Relaxed structures from a DFT study of vanadium (V, which isn't a vacancy) on Al's site in LaAlO3 (R-3c)

They can include metastable forms, forms that only their symmetry keeps from distorting, and reference structures, such as a clean host or a free molecule. Many lattices were held, and may come from another functional. Learned potentials proposed many of the starting structures, and made any amorphous part.

A supercell with the defect (31 Al, 32 La, 96 O and 1 V atoms, charge +2), relaxed in r2SCAN:
160
Lattice="0 0 -13.1112 0 -12.3987 4.3704 -10.7376 6.1994 4.3704" pbc="T T T"
O -1.247 -2.165 -9.859
La -2.69 -4.662 -9.824
O -0.162 -4.646 -9.839
La -5.376 0.002 -9.827
O -2.847 -0.005 -9.843
La 0 0 -9.759
O -6.635 2.197 -9.831
Al 0.001 -3.098 -8.743
Al -2.683 1.549 -8.743
O -1.414 -8.691 -7.659
O -1.433 -3.724 -7.661
O -6.793 0.634 -7.653
O -1.424 0.629 -7.651
O -9.519 5.275 -7.663
La -2.745 -10.808 -7.624
O -2.515 -6.208 -7.642
O -4.116 -4.027 -7.643
La -2.691 -1.552 -7.64
O -5.194 -1.547 -7.65
O -9.473 0.912 -7.647
O -4.107 0.922 -7.649
O -7.894 3.111 -7.649
La -5.362 3.093 -7.641
Al -2.684 -4.649 -6.555
Al -5.369 0 -6.556
Al 0 0 -6.556
Al -0.002 -9.268 -6.534
O -1.249 -10.236 -5.484
O -3.939 -9.936 -5.472
O -5.524 -7.748 -5.464
La -2.692 -7.738 -5.454
O -0.179 -7.746 -5.458
O -3.942 -5.566 -5.455
O -6.637 -5.281 -5.467
O -1.254 -5.273 -5.467
La -5.359 -3.097 -5.47
O -2.849 -3.096 -5.461
La -0.001 -3.107 -5.472
La -10.732 -3.027 -5.488
O -6.633 -0.929 -5.47
O -1.253 -0.919 -5.457
O -9.322 -0.648 -5.464
O -3.941 -0.625 -5.454
La -8.051 1.542 -5.456
O -5.545 1.548 -5.463
La -2.69 1.554 -5.472
O -9.309 3.733 -5.473
O -8.233 -3.124 -5.448
Al -5.371 -6.198 -4.37
Al 0 -6.2 -4.37
Al -8.055 -1.551 -4.371
Al -2.683 -1.55 -4.368
Al -5.369 3.1 -4.37
La 0 0 -3.353
O -2.512 -9.296 -3.291
La 0.001 -9.292 -3.269
O -4.122 -7.116 -3.268
O -6.823 -6.828 -3.292
O -1.432 -6.82 -3.277
O -10.548 -4.678 -3.298
La -2.69 -4.655 -3.285
La -7.988 -4.617 -3.254
O -5.223 -4.647 -3.281
O -6.792 -2.458 -3.273
O -1.423 -2.467 -3.264
O -9.486 -2.189 -3.277
O -4.105 -2.18 -3.272
La -10.736 0.009 -3.27
O -7.891 0.003 -3.287
La -5.383 -0.001 -3.287
O -2.5 0 -3.257
O -9.484 2.184 -3.275
O -4.123 2.172 -3.278
O -6.802 2.478 -3.278
La -8.048 4.645 -3.269
O -10.572 4.654 -3.285
Al -8.025 -7.763 -2.164
Al -2.684 -7.749 -2.185
Al -5.369 -3.1 -2.185
Al -8.053 1.55 -2.185
Al -2.712 1.564 -2.207
O -0.166 -10.854 -1.086
O -3.936 -8.677 -1.092
O -6.615 -8.372 -1.092
O -1.254 -8.384 -1.095
O -8.237 -6.2 -1.113
La -5.355 -6.199 -1.083
O -2.846 -6.202 -1.084
La -0.002 -6.209 -1.1
O -6.632 -4.02 -1.099
O -1.252 -4.01 -1.093
O -9.315 -3.732 -1.107
O -3.945 -3.742 -1.098
O -5.515 -1.552 -1.09
La -2.75 -1.582 -1.117
La -8.048 -1.544 -1.086
O -0.19 -1.522 -1.072
O -9.305 0.621 -1.094
O -3.914 0.628 -1.078
O -6.615 0.917 -1.103
O -8.226 3.096 -1.079
Al -0.001 -9.301 0.003
Al -8.055 -4.65 -0.002
Al -2.682 -4.648 0
Al -5.366 -0.001 0
V 0 0 0
Al -8.054 4.651 0.003
O -1.429 -9.933 1.103
O -5.193 -7.748 1.093
La -2.687 -7.742 1.086
O -6.797 -5.575 1.084
O -1.416 -5.552 1.094
O -9.484 -5.28 1.086
O -4.105 -5.27 1.099
La -0.005 -3.172 1.117
O -7.888 -3.104 1.091
La -5.378 -3.102 1.1
O -2.505 -3.076 1.078
O -9.484 -0.927 1.096
O -4.1 -0.918 1.097
O -6.795 -0.633 1.084
O -1.414 -0.593 1.073
O -10.559 1.546 1.087
La -8.046 1.539 1.083
O -5.214 1.549 1.094
O -6.798 3.737 1.102
O -9.489 4.037 1.114
Al -5.369 -6.2 2.186
Al 0 -6.199 2.185
Al -8.053 -1.55 2.185
Al -2.711 -1.567 2.207
Al -10.736 3.069 2.164
Al -5.369 3.1 2.185
O -1.219 -11.474 3.293
La -5.376 -9.293 3.27
O -2.844 -9.31 3.278
O -6.631 -7.121 3.279
O -1.265 -7.111 3.276
O -9.314 -6.829 3.281
O -3.945 -6.833 3.283
O -5.543 -4.652 3.279
La -8.046 -4.647 3.269
O -9.305 -2.475 3.291
O -3.939 -2.485 3.282
O -6.621 -2.172 3.273
O -8.223 0.009 3.272
O -9.323 2.492 3.289
La -7.992 4.608 3.254
Al -2.684 -7.752 4.37
Al -5.369 -3.1 4.37
Al -8.053 1.553 4.37
O -4.103 -8.396 5.461
O -7.89 -6.195 5.473
La -5.361 -6.201 5.456
O -9.491 -4.034 5.488
O -6.798 -3.715 5.459
O -10.576 -1.554 5.468
La -8.047 -1.537 5.454
Al -8.027 -4.633 6.534
O -9.323 -5.606 7.668
